Computed values

| formula | symmetry | case | experimental value | theory | remark | result |
|---|---|---|---|---|---|---|
| Ti2As | - | (001) film, around 14 angstroms thick, outermost titanium swapped out for niobium | - | r2SCAN | - | electron work function 3.37 eV |
| Pt2NiPdGe2 | P-4m2, no. 115 | - | - | MGGAC | - | average DOS within approximately ±0.4 eV of the Fermi level 0.220 states/eV per atom |
| Ta2Nb2SeS11 | Pm, no. 6 | - | - | MVS | - | optical absorption threshold at 10 per micron 1.488 eV; reflectivity R(λ = 589 nm) 39.94 %; n at 589 nm 4.219; extinction coefficient κ (λ = 589 nm) 0.927; n at 193 nm 1.838; extinction coefficient κ (λ = 193 nm) 2.267 |
| PdAl5 | I4/mcm, no. 140 | indium-on-palladium substitution, substituted fraction x = 1/8 | - | HSE06 | doubtful | substitution energy 4.17 eV |
| K2VBr6 | C2/m, no. 12 | (001) surface plane, film 11.8 angstroms in thickness | - | r2SCAN+D3(BJ)-ATM | - | ionisation energy 6.11 eV |
| Ba4PbAt4 | - | (001) film, approximately 11 Å thick, indexed in the unit cell of the ordered structure | - | HSE12 | - | calculated bandgap 0.92 eV |
| RhCoNi2Ag2 | P1, no. 1 | - | - | PET-OMat-S (machine-learned potential) | - | atomic volume 13.8 Å^3/atom |
| Sn2F3Cl | P213, no. 198 | neutral interstitial chlorine, pure-element reservoirs, 24-atom supercell | - | LDA | doubtful: it includes the strain energy of another functional's geometry | formation enthalpy -0.21 eV |
| NbRuAu | Cmcm | (100) surface, 4.6 Å film | - | r2SCAN | - | mean nearest-neighbour distance 2.607 Å; extent of the slab's atomic coordinates along the surface normal 3.240 Å; shortest interatomic contact 2.496 Å |
| Cd6S5Se | P-4m2, no. 115 | zinc-on-cadmium substitution (site 1 of 3), substituted fraction x = 1/12 | - | HSE06 | doubtful: it includes the strain energy of another functional's geometry | substitution energy -0.29 eV |
| Ti2MoAu | Fm-3m, no. 225 | - | - | PBEsol | - | B0 185 GPa |
| Ni2PtF8 | C2/m, no. 12 | (110) surface plane, film 10.8 angstroms in thickness | - | PBEsol | not the ground state | E_vac − E_CBM 5.99 eV |
| Ti7Bi | I4/mmm, no. 139 | manganese-on-titanium substitution (next to 4 Bi and 8 Ti), substituted fraction x = 1/28 | - | r2SCAN | - | lattice parameter a 4.093 Å; lattice constant c 17.36 Å; mean dopant–neighbour distance over the 12 closest atoms 3.011 Å; volumetric strain based on volume per atom 0.263 % |
| cadmium(II) telluride | Pmmn, no. 59 | magnesium-on-cadmium substitution (site 2 of 2), substituted fraction x = 1/12 | undoped CdTe (phase not stated): band gap 1.5 eV (rounded value) | LDA | - | calculated largest Eg near the Fermi energy 0.739 eV; calculated HOMO-LUMO energy gap ΔEHL 0.739 eV |
| SrMgAg5 | - | (100) film, around 7 angstroms thick, outermost silver swapped out for gold | - | HSE06 | doubtful | average DOS within approximately ±0.2 eV of the Fermi level 0.318 states/eV per atom |
| La2Rh4NiAs3 | C222 | - | - | rVV10 | - | average DOS within approximately ±0.4 eV of the Fermi level 0.814 states/eV per atom; spin polarization near EF -6.22 %; largest local magnetic moment (spin contribution) 0.309 μB |
| BaAu12 | C2/m, no. 12 | neutral vacant gold site (site 2 of 6), 26-atom supercell, Au-rich conditions | - | r2SCAN | doubtful: it includes the strain energy of another functional's geometry | formation enthalpy 0.44 eV |
| Rb2MgSnTe4 | I-42m | - | - | r2SCAN | - | B0 17 GPa |
| TaNbMoRh | F-43m, no. 216 | neutral molybdenum-on-tantalum antisite, supercell of 32 atoms | - | HSE06 | - | average DOS within approximately ±0.4 eV of the Fermi level 0.665 states/eV per atom |
| Fe2Pt3Al | Cmmm, no. 65 | - | - | r2SCAN | - | average DOS within approximately ±0.4 eV of the Fermi level 0.520 states/eV per atom; spin polarization near EF -54.73 %; largest local magnetic moment (spin contribution) 3.240 μB |
| Pt2S3Se | P2/m | sheet, 1 layer | - | rMS-RPBEl | - | E_vac − E_CBM 4.17 eV |
| Ca2WO5 | C2 | Ag substituting for Ca, 1 in 8 | - | HSE06 | - | substitution energy 7.45 eV |
| Ce2Ni2Sn | Immm, no. 71 | - | - | PBEsol | - | net spin moment 0.11 μ_B/atom |
| Y2Fe3Al | P63/mmc, no. 194 | - | - | PBEsol | - | lattice parameter a 5.148 Å; lattice constant c 8.335 Å |
| Al4Hf2ZrC6 | R3m, no. 160 | silicon-on-carbon substitution (site 2 of 6), substituted fraction x = 1/24 | - | optB88-vdW | - | average DOS within approximately ±0.4 eV of the Fermi level 0.133 states/eV per atom |
| Y2Sc3InN6 | P2/m, no. 10 | neutral vacant nitrogen site (next to 2 Sc and 4 Y), supercell of 24 atoms | - | r2SCAN | - | mean radial displacement of the defect's first coordination shell (positive outward) 0.057 Å; largest atomic shift in the host crystal 0.119 Å |
| Hf5C4N | C2/m, no. 12 | neutral vacant hafnium site (next to 4 C and 2 N), supercell of 30 atoms | - | BEEF-vdW | - | average DOS within approximately ±0.4 eV of the Fermi level 0.228 states/eV per atom |
| NbRu6Al5 | Immm, no. 71 | - | - | r2SCAN | - | lattice parameter a 4.271 Å; lattice parameter b 6.031 Å; lattice constant c 12.77 Å; calculated density 8.425 g cm⁻³; mean nearest-neighbour distance 2.592 Å; shortest interatomic contact 2.585 Å |
| Cu4In4Se5S3 | Imm2, no. 44 | - | - | PET-MAD-S 1.6 (machine-learned potential) | - | transverse sound velocity vt of the polycrystalline aggregate 2.042 km s⁻¹; elastic Debye temperature θD 239.1 K |
| Au8Ge | I4/mmm | neutral Ge-on-Au antisite (next to 10 Au and 2 Ge), 27-atom cell | - | r2SCAN | - | mean radial displacement of the defect's first coordination shell (positive outward) 0.014 Å; largest atomic shift in the host crystal 0.300 Å |
| BeZn2Te2Se | Cm, no. 8 | - | - | r2SCAN | - | reciprocal of the direction-averaged inverse hole effective mass 0.293 m₀; Hill shear modulus 30.11 GPa; polycrystalline Young's modulus (Hill) 76.74 GPa; alloy formation enthalpy from the P3m1 parent compounds BeZn2Te3 and BeZn2Se3 34.67 meV/atom; ν (Hill average) 0.275; polycrystalline longitudinal sound velocity 4.268 km s⁻¹ |
| Mg2NiCu | Fm-3m, no. 225 | - | - | r2SCAN | - | average DOS within approximately ±0.4 eV of the Fermi level 0.429 states/eV per atom |